Computed values

crystal & case & method & remark & result \\
\hline
a-HfO$_2$ slab with 6.7 surface OH per nm² & reaction O-H* + HfCp(NMe2)3 → O-Hf(C5H5)(NMe2)2* + HNMe2 (HfCp(NMe2)3 = (cyclopentadienyl)tris(dimethylamido)hafnium) at a full inhibitor layer of octylphosphonic acid (bound by OctPO3H2 + OH* → PC8H17O3* + H* + H2O; 5.0 per nm²), less one molecule per cell,, 1.19 nm² supercell, gas pressure 10 Pa & transition-state theory on optB88-vdW//r²SCAN+rVV10 & not checked against measurements; from a constrained structure, not a true saddle; one patch of a glass that a learned potential made; the final products' energy is unknown; the reference layer relaxed to a lower form; with estimated vibrations & log10 of the net rate per site in s⁻¹ at 150 °C, ignoring competing reactions -88.2; log10 of the net rate per site in s⁻¹ at 250 °C, ignoring competing reactions -72.8; log10 of the net rate per site in s⁻¹ at 350 °C, ignoring competing reactions -62.2 \\
clean Cu(100) surface & reaction HfCp(NMe2)3 → Hf(NMe2)3* + C5H5* (HfCp(NMe2)3 = (cyclopentadienyl)tris(dimethylamido)hafnium), 1.01 nm² supercell, gas pressure 10 Pa & transition-state theory on rev-vdW-DF2//r²SCAN+rVV10 & this method missed its lab check on sticking probabilities; a higher saddle may lie on the way; crowded by its periodic images; the adsorbed molecule has a nearly broken bond; the product can fall back, so it assumes a further step that takes 1 s; with estimated vibrations & log10 of the net rate per site in s⁻¹ at 150 °C, ignoring competing reactions -0.5; log10 of the net rate per site in s⁻¹ at 250 °C, ignoring competing reactions -1.8; log10 of the net rate per site in s⁻¹ at 350 °C, ignoring competing reactions -4.0; log10 of the net rate per site in s⁻¹ at 450 °C, ignoring competing reactions -5.8 \\
bare TiN(100) surface & reaction Ru(cymene)(chd) → Ru(chd)* + cymene* (Ru(cymene)(chd) = (1,3-cyclohexadiene)(p-cymene)ruthenium) at a full inhibitor layer of acetic acid (bound by AcOH → C2H3O2* + ½ H2; 5.6 per nm²), 1.78 nm² supercell, gas pressure 10 Pa & transition-state theory on optB88-vdW//r²SCAN+rVV10 & not checked against measurements; a surface atom is drawn up, over an unknown barrier; from a constrained structure, not a true saddle; its electronic state is in doubt; the final products' energy is unknown; the inhibitors move aside, over an unknown barrier; with estimated vibrations & log10 of the net rate per site in s⁻¹ at 150 °C, ignoring competing reactions -66.1; log10 of the net rate per site in s⁻¹ at 250 °C, ignoring competing reactions -53.9; log10 of the net rate per site in s⁻¹ at 350 °C, ignoring competing reactions -45.7 \\
clean W(110) surface & reaction Al(iBu)3 → C12H26Al* + H* (by C-H scission; Al(iBu)3 = triisobutylaluminium) at a full inhibitor layer of (dimethylamino)trimethylsilane (bound by SiMe3(NMe2) → SiC5H14N* + ½ H2; 2.0 per nm²), 1.48 nm² supercell, gas pressure 10 Pa & transition-state theory on optB88-vdW//r²SCAN+rVV10 & not checked against measurements; assumes that the H is carried off; the inhibitors move aside, over an unknown barrier; with estimated vibrations & log10 of the net rate per site in s⁻¹ at 150 °C, ignoring competing reactions -9.0; log10 of the net rate per site in s⁻¹ at 250 °C, ignoring competing reactions -8.0; log10 of the net rate per site in s⁻¹ at 350 °C, ignoring competing reactions -7.3 \\
(0001) surface of β-Si$_3$N$_4$ bearing 6.0 Si-H bonds and 6.0 NH groups per square nanometer & reaction MoF6 → MoF5* + F* (opening one of the surface's Si-N bonds), 1.50 nm² supercell, gas pressure 10 Pa & transition-state theory on optB88-vdW//r²SCAN+rVV10 & r2SCAN+rVV10 missed its lab check on sticking probabilities; includes a rearrangement of the surface; the adsorbed molecule has a nearly broken bond; the path was followed in a higher electronic state; the product can fall back, so it assumes a further step that takes 1 s; with estimated vibrations & log10 of the net rate per site in s⁻¹ at 150 °C, ignoring competing reactions -21.3; log10 of the net rate per site in s⁻¹ at 250 °C, ignoring competing reactions -15.7; log10 of the net rate per site in s⁻¹ at 350 °C, ignoring competing reactions -14.8; log10 of the net rate per site in s⁻¹ at 450 °C, ignoring competing reactions -14.6 \\
4H-SiC(0001):H (one Si–H bond per topmost Si) & reaction Ru(dmbd)(CO)3 → Ru(dmbd)(CO)2* + CO (Ru(dmbd)(CO)3 = tricarbonyl(2,3-dimethylbutadiene)ruthenium), 0.98 nm² supercell, gas pressure 10 Pa & transition-state theory on rev-vdW-DF2//r²SCAN+rVV10 & this method missed its lab check on sticking probabilities; on the hexagonally stacked one of this polytype's two terraces & log10 of the net rate per site in s⁻¹ at 150 °C, ignoring competing reactions -16.4; log10 of the net rate per site in s⁻¹ at 250 °C, ignoring competing reactions -13.3; log10 of the net rate per site in s⁻¹ at 350 °C, ignoring competing reactions -11.2; log10 of the net rate per site in s⁻¹ at 450 °C, ignoring competing reactions -9.6 \\
methylated amorphous SiO2 (a model of SiOCH), with 2.8 Si-CH3 and 1.4 OH per nm², carrying the product of O-H* + Ru(dmpd)2 → O-Ru(dmpd)* + Hdmpd & reaction Ru(dmpd)* + H2 → RuH* + Hdmpd, 1.45 nm² supercell, gas pressure 10 Pa & transition-state theory on rev-vdW-DF2//r²SCAN+rVV10 & not checked against measurements; a spin crossing wasn't calculated; one patch of a glass that a learned potential made; the precursor's own reaction is doubtful; the product can fall back, so it assumes a further step that takes 1 s; the slab may have a lower form & log10 of the net rate per site in s⁻¹ at 150 °C, ignoring competing reactions -8.9; log10 of the net rate per site in s⁻¹ at 250 °C, ignoring competing reactions -9.3; log10 of the net rate per site in s⁻¹ at 350 °C, ignoring competing reactions -9.6; log10 of the net rate per site in s⁻¹ at 450 °C, ignoring competing reactions -9.8 \\
a-Si$_2$N$_2$O (NH$_2$: 1.7 nm⁻², OH: 3.4 nm⁻², NH: 3.4 nm⁻²) & reaction Ru(PhEt)(Et-chd) → Ru(PhEt)* + Et-chd (Ru(PhEt)(Et-chd) = (1-ethyl-1,4-cyclohexadiene)(ethylbenzene)ruthenium), 1.18 nm² supercell, gas pressure 10 Pa & transition-state theory on HSE06-D3(BJ)//r²SCAN+rVV10 & r2SCAN+rVV10 missed its lab check on sticking probabilities; a lower path may exist; an upper limit; from a constrained structure, not a true saddle; its edge-sharing tetrahedra may be unusually reactive; one patch of a glass that a learned potential made; the slab has a lower form; with estimated vibrations & log10 of the net rate per site in s⁻¹ at 150 °C, ignoring competing reactions -20.1; log10 of the net rate per site in s⁻¹ at 250 °C, ignoring competing reactions -16.6; log10 of the net rate per site in s⁻¹ at 350 °C, ignoring competing reactions -14.3; log10 of the net rate per site in s⁻¹ at 450 °C, ignoring competing reactions -12.6 \\
a-MoO$_3$ with 4.1 OH/nm² (Mo native oxide model) & reaction O-[C4H12NSi]* + HfCl4 → O-HfCl3* + [C4H12NSi]Cl at a full inhibitor layer of bis(dimethylamino)dimethylsilane (bound by SiMe2(NMe2)2 + H* → SiC4H12N* + C2H7N; 2.0 per nm²), less one molecule per cell,, 1.46 nm² supercell, gas pressure 10 Pa & transition-state theory on HSE06-D3(BJ)//r²SCAN+rVV10 & not checked against measurements; a surface atom is drawn up, over an unknown barrier; from a constrained structure, not a true saddle; one patch of a glass that a learned potential made; the reference layer relaxed to a lower form; with estimated vibrations & log10 of the net rate per site in s⁻¹ at 150 °C, ignoring competing reactions -9.1; log10 of the net rate per site in s⁻¹ at 250 °C, ignoring competing reactions -7.0; log10 of the net rate per site in s⁻¹ at 350 °C, ignoring competing reactions -6.0 \\
H-covered Ru(0001) (1 ML, fcc sites) & reaction MoOCl4 → MoOCl3* + Cl*, 1.01 nm² supercell, gas pressure 10 Pa & transition-state theory on rev-vdW-DF2//r²SCAN+rVV10 & this method missed its lab check on sticking probabilities; another reaction may be faster; crowded by its periodic images; the adsorbed molecule is an ion; the product can fall back, so it assumes a further step that takes 1 s; the saddle may be that of another motion & log10 of the net rate per site in s⁻¹ at 150 °C, ignoring competing reactions -11.0; log10 of the net rate per site in s⁻¹ at 250 °C, ignoring competing reactions -11.2; log10 of the net rate per site in s⁻¹ at 350 °C, ignoring competing reactions -11.3; log10 of the net rate per site in s⁻¹ at 450 °C, ignoring competing reactions -11.4 \\
hydroxylated monoclinic ZrO2(-111), with 4.5 bridging OH per nm², carrying the product of O-H* + MoCp2H2 → O-MoH2(C5H5)* + CpH & reaction MoH2(C5H5)* + H2 → MoH3(C5H5)* + H* (with that H on an atom that held the fragment), 1.33 nm² supercell, gas pressure 10 Pa & transition-state theory on HSE06-D3(BJ)//r²SCAN+rVV10 & not checked against measurements; a higher saddle may lie on the way; an unconfirmed saddle; from a constrained structure, not a true saddle; the product can fall back, so it assumes a further step that takes 1 s & log10 of the net rate per site in s⁻¹ at 150 °C, ignoring competing reactions -2.6; log10 of the net rate per site in s⁻¹ at 250 °C, ignoring competing reactions -3.6; log10 of the net rate per site in s⁻¹ at 350 °C, ignoring competing reactions -4.7; log10 of the net rate per site in s⁻¹ at 450 °C, ignoring competing reactions -5.5 \\
Si$_{0.5}$Ge$_{0.5}$(100) with Si–Ge dimers each carrying OH on the Si and H on the Ge, the OH alternating sides along the row & reaction O-H* + Ru(tmm)(CO)3 → O-Ru(CO)3(tmm·H)* (Ru(tmm)(CO)3 = tricarbonyl(trimethylenemethane)ruthenium), 1.22 nm² supercell, gas pressure 10 Pa & transition-state theory on HSE06-D3(BJ)//r²SCAN+rVV10 & r2SCAN+rVV10 missed its lab check on sticking probabilities; a lower path may exist; one random arrangement of the alloy; the product can fall back, so it assumes a further step that takes 1 s; the saddle covers only part of the step; the saddle may be that of another motion & log10 of the net rate per site in s⁻¹ at 150 °C, ignoring competing reactions -7.8; log10 of the net rate per site in s⁻¹ at 250 °C, ignoring competing reactions -8.9; log10 of the net rate per site in s⁻¹ at 350 °C, ignoring competing reactions -9.8; log10 of the net rate per site in s⁻¹ at 450 °C, ignoring competing reactions -10.4 \\
bare Mo(110) & reaction MoCl5 → MoCl5* (between the inhibitors) at a full inhibitor layer of hexanethiol (bound by HexSH → C6H13S* + ½ H2; 5.9 per nm²), less one molecule per cell,, 1.54 nm² cell, gas at 10 Pa & transition-state theory on optB88-vdW//r²SCAN+rVV10 & not checked against measurements; from a constrained structure, not a true saddle; its electronic state is in doubt; the adsorbed precursor is ionized, so this holds only at about one per cell; the inhibitors move aside, over an unknown barrier; the reference layer relaxed to a lower form; the top may be a constrained point on the way into the layer; with estimated vibrations & log10 of the net rate per site in s⁻¹ at 250 °C, ignoring competing reactions 4.1; log10 of the net rate per site in s⁻¹ at 400 °C, ignoring competing reactions 4.1; log10 of the net rate per site in s⁻¹ at 550 °C, ignoring competing reactions 3.9 \\
unpassivated (111)-oriented CoSi$_2$ with a terminal Si-Co-Si trilayer & reaction Hf(NMe2)4 → C8H23HfN4* + H* (by C-H scission; Hf(NMe2)4 = tetrakis(dimethylamido)hafnium), 1.10 nm² supercell, gas pressure 10 Pa & transition-state theory on rev-vdW-DF2//r²SCAN+rVV10 & this method missed its lab check on sticking probabilities; assumes that the H is carried off & log10 of the net rate per site in s⁻¹ at 150 °C, ignoring competing reactions -0.5 \\
native cobalt oxide, modelled as wurtzite CoO(0001) with 5.7 bridging OH/nm² & reaction Ru(acac)2(CO)2 → RuC12H14O6* (in which the surface's O-H bond parts; Ru(acac)2(CO)2 = bis(acetylacetonato)dicarbonylruthenium), 1.40 nm² supercell, gas pressure 10 Pa & transition-state theory on rev-vdW-DF2//r²SCAN+rVV10 & this method missed its lab check on sticking probabilities; a lower, reacted state exists; the product can fall back, so it assumes a further step that takes 1 s; this method nearly closes the oxide's gap & log10 of the net rate per site in s⁻¹ at 150 °C, ignoring competing reactions -4.7; log10 of the net rate per site in s⁻¹ at 250 °C, ignoring competing reactions -5.9; log10 of the net rate per site in s⁻¹ at 350 °C, ignoring competing reactions -7.6; log10 of the net rate per site in s⁻¹ at 450 °C, ignoring competing reactions -8.8 \\
bare cubic TaN(100), distorted & reaction Hf(NMe2)4 → C8H23HfN4* + H* (by C-H scission, on the surface's metal atoms; Hf(NMe2)4 = tetrakis(dimethylamido)hafnium), 1.54 nm² cell, gas at 10 Pa & transition-state theory on optB88-vdW//r²SCAN+rVV10 & r2SCAN+rVV10 missed its lab check on sticking probabilities; a structure isn't fully relaxed; assumes that the H is carried off; includes a rearrangement of the surface; its electronic state is in doubt; the ideal slab's distortion is peculiar to this cell & log10 of the net rate per site in s⁻¹ at 150 °C, ignoring competing reactions 3.1; log10 of the net rate per site in s⁻¹ at 250 °C, ignoring competing reactions 4.0; log10 of the net rate per site in s⁻¹ at 350 °C, ignoring competing reactions 4.0; log10 of the net rate per site in s⁻¹ at 450 °C, ignoring competing reactions 4.0 \\
Cu$_2$O(100) with 5.6 bridging OH per 100 Å² (model for the native oxide on copper) & reaction [C5H7O2]* + HfCl4 → Cl* + [C5H7O2]HfCl3* at a full inhibitor layer of acetylacetone (enol) (bound by Hacac + OH* → C5H7O2* + H2O; 2.8 per nm²), less one molecule per cell,, 1.43 nm² supercell, gas pressure 10 Pa & transition-state theory on HSE06-D3(BJ)//r²SCAN+rVV10 & not checked against measurements; from a constrained structure, not a true saddle; in the adsorbed product the ligand only bridges to the surface; no saddle was found; the product can fall back, so it assumes a further step that takes 1 s; with estimated vibrations & log10 of the net rate per site in s⁻¹ at 150 °C, ignoring competing reactions -6.9; log10 of the net rate per site in s⁻¹ at 250 °C, ignoring competing reactions -5.6; log10 of the net rate per site in s⁻¹ at 350 °C, ignoring competing reactions -4.7 \\
amorphous WO3 with 4.1 OH per nm² (a model of tungsten's native oxide), carrying the product of MoF6 → MoF5* + F* & reaction MoF5* + H2 → MoHF4* + HF, 1.46 nm² supercell, gas pressure 10 Pa & transition-state theory on HSE06-D3(BJ)//r²SCAN+rVV10 & not checked against measurements; a higher saddle may lie on the way; an unconfirmed saddle; one patch of a glass that a learned potential made; the precursor's own reaction is doubtful & log10 of the net rate per site in s⁻¹ at 150 °C, ignoring competing reactions -15.8; log10 of the net rate per site in s⁻¹ at 250 °C, ignoring competing reactions -12.4; log10 of the net rate per site in s⁻¹ at 350 °C, ignoring competing reactions -10.0; log10 of the net rate per site in s⁻¹ at 450 °C, ignoring competing reactions -8.3 \\
a-Al$_2$O$_3$ slab with 7.2 surface OH per nm² & reaction [C5H7O2]* + MoCl5 → Cl* + [C5H7O2]MoCl4* at a full inhibitor layer of acetylacetone (enol) (bound by Hacac + OH* → C5H7O2* + H2O; 3.6 per nm²), less one molecule per cell,, 1.11 nm² supercell, gas pressure 10 Pa & transition-state theory on rev-vdW-DF2//r²SCAN+rVV10 & not checked against measurements; an unconfirmed saddle; one patch of a glass that a learned potential made; the product can fall back, so it assumes a further step that takes 1 s; the slab has a lower form; with estimated vibrations & log10 of the net rate per site in s⁻¹ at 250 °C, ignoring competing reactions -14.4; log10 of the net rate per site in s⁻¹ at 400 °C, ignoring competing reactions -14.3; log10 of the net rate per site in s⁻¹ at 550 °C, ignoring competing reactions -14.2 \\
clean Co(0001) surface & reaction Ru(acac)2(CO)2 → C12H13O6Ru* + H* (by C-H scission; Ru(acac)2(CO)2 = bis(acetylacetonato)dicarbonylruthenium), 1.47 nm² supercell, gas pressure 10 Pa & transition-state theory on optB88-vdW//r²SCAN+rVV10 & r2SCAN+rVV10 missed its lab check on sticking probabilities; a higher saddle may lie on the way; an unconfirmed saddle; crowded by its periodic images; from a constrained structure, not a true saddle; the adsorbed molecule has a nearly broken bond & log10 of the net rate per site in s⁻¹ at 150 °C, ignoring competing reactions 4.1; log10 of the net rate per site in s⁻¹ at 250 °C, ignoring competing reactions 4.1; log10 of the net rate per site in s⁻¹ at 350 °C, ignoring competing reactions 4.0; log10 of the net rate per site in s⁻¹ at 450 °C, ignoring competing reactions 4.0 \\
H-terminated Ge(100)-(2×1), one H per surface dimer atom & reaction Ge-H* + RuO4 → Ge-(RuO4·H)*, 1.28 nm² supercell, gas pressure 10 Pa & transition-state theory on r²SCAN+rVV10 & this method missed its lab check on sticking probabilities; a lower path may exist; an electron probably moves on adsorption; the path was followed in a higher electronic state & log10 of the net rate per site in s⁻¹ at 150 °C, ignoring competing reactions 4.3; log10 of the net rate per site in s⁻¹ at 250 °C, ignoring competing reactions 4.2; log10 of the net rate per site in s⁻¹ at 350 °C, ignoring competing reactions 4.0; log10 of the net rate per site in s⁻¹ at 450 °C, ignoring competing reactions 3.7 \\
rutile SnO$_2$(110) bearing 4.7 on-top (terminal) OH and 4.7 bridging OH per square nanometre & reaction O-H* + HfCp(NMe2)3 → O-Hf(NMe2)3* + CpH (with further changes of bonds; HfCp(NMe2)3 = (cyclopentadienyl)tris(dimethylamido)hafnium), 1.29 nm² supercell, gas pressure 10 Pa & transition-state theory on r²SCAN+rVV10 & this method missed its lab check on sticking probabilities; a higher saddle may lie on the way; a lower path may exist; an electron probably moves on adsorption; other bonds change too; sensitive to the slab's thickness; with estimated vibrations & log10 of the net rate per site in s⁻¹ at 150 °C, ignoring competing reactions -6.6; log10 of the net rate per site in s⁻¹ at 250 °C, ignoring competing reactions -6.2; log10 of the net rate per site in s⁻¹ at 350 °C, ignoring competing reactions -5.9; log10 of the net rate per site in s⁻¹ at 450 °C, ignoring competing reactions -5.6 \\